{"compound": "tetragonal Cu2InAuSn2", "space_group": "P-4m2", "method": "DFT (LDA)", "remark": "doubtful: it includes the strain energy of another functional's geometry", "energy of mixing from CuInSn and CuAuSn in the P42/mmc structure [meV/atom]": -10.19}